crystal & symmetry & system & theory & remark & result \\
\hline
Zr₂Pd₃Si & R3̄m & - & DFT-r2SCAN & - & formation energy per atom -0.66 eV/atom \\
Nb2FeMn & Fm-3m & - & DFT-PBEsol & - & lowest Γ-point phonon frequency excluding acoustic modes (imaginary reported as negative) 206.8 cm-1 \\
Si₅C₂Ge₃ & R3m & at 4 GPa & MACE-MPA-0 (machine-learned potential) & doubtful: it relaxed to a cell whose proportions differ from the given one's by over 8% & volume 15.8 A^3/atom \\
delafossite YCuO2 & R-3m & +2% uniaxial strain along [11-20] & DFT-PBEsol & - & theoretical Eg^dir 2.613 eV \\
CuAl₂BiSe₂ & I4̄m2 & - & DFT-PBEsol & - & G_Hill 24.88 GPa; polycrystalline Young's modulus (Hill) 65.51 GPa; C11 102.6 GPa; C12 29.69 GPa; C13 48.28 GPa; C33 78.98 GPa \\
GaAl3As3Sb & Cm & -1.5% biaxial strain in the (100) plane & DFT-HSE06 & - & lowest Γ-point phonon frequency excluding acoustic modes (imaginary reported as negative) 59.76 cm-1 \\
Pb₂HfTiO₆ & Imm2 & at 8 GPa & DFT-r2SCAN & - & theoretical Eg^dir 2.222 eV \\
NbZr₂ & P6/mmm & on the lattice of HfZr2 & DFT-r2SCAN & - & lowest Γ-point phonon frequency excluding acoustic modes (imaginary reported as negative) -37.25 cm-1 \\
YLuV₂O₈ & I4̄ & - & DD-RSH-CAM & - & theoretical energy band gap 5.49 eV \\
CrIr₃ & Pm3̄m & +1% uniaxial strain along [111] & SCAN & - & density of states N(E) averaged over approximately EF ± 0.2 eV 0.672 states/eV per atom; Fermi velocity averaged over the Fermi surface 5.854 10⁵ m/s; spin polarization around the Fermi energy 38.55 %; maximum site-projected spin moment 2.342 Bohr magnetons \\
Al₃NP₂ & Imm2 & - & PBEsol+D3 & doubtful: the gap is so narrow that the bands may be inverted & hole effective mass (harmonic mean over directions) 0.492 m₀ \\
Hf₂GaN & P6₃/mmc & - & DFT-PBEsol & - & formation energy per atom -1.23 eV/atom \\
KRb₃SeTe & R3m & - & DFT-PBEsol & - & volume 44.7 A^3/atom \\
RbK₄CuO₂Se & P4/mmm & - & r2SCAN+D4 & without LO-TO splitting & highest Γ-point phonon frequency 642 cm-1 \\
W₂NiAl₃ & R3̄m & -3% uniaxial strain along [0001] & DFT-PBEsol & - & theoretical energy band gap 0.00 eV \\
Pb3S2Se & Cmcm & - & DFT-r2SCAN & - & a 6.058 Å; unit cell dimension b 18.09 Å; unit-cell edge length c 6.057 Å; D_calc 7.653 g/cc; ⟨dNN⟩ 2.973 Å \\
Au₅AgSi & P4/mmm & - & r2SCAN+rVV10 & - & theoretical energy band gap 0.00 eV \\
LiBaBi & P6₃/mmc & - & GW (G0W0 from HSE06) & - & theoretical energy band gap 1.37 eV \\
Ca2CdNi2 & Immm & - & PET-OMat-S (machine-learned potential) & - & lowest Γ-point phonon frequency excluding acoustic modes (imaginary reported as negative) 99.12 cm-1 \\
NaCaClBr2 & Cmcm & - & DFT (LDA) & - & hole effective mass (harmonic mean over directions) 1.171 m₀ \\
FePt₄Ni₄ & I4/mmm & - & DFT-PBEsol & - & magnetic moment 0.76 Bohr magnetons per atom \\
Sn₃Ge₄C & P3m1 & - & DFT-HSE06 & - & volume 23.9 A^3/atom \\
Fe2As2O7 & C2/m & - & DFT-r2SCAN & doubtful: it relaxed to a cell whose proportions differ from the given one's by over 8% & lowest Γ-point phonon frequency excluding acoustic modes (imaginary reported as negative) -56.91 cm-1 \\
RaAuSeF & P4/nmm & - & PET-MAD-S 1.6 (machine-learned potential) & - & lowest Γ-point phonon frequency excluding acoustic modes (imaginary reported as negative) -52.68 cm-1 \\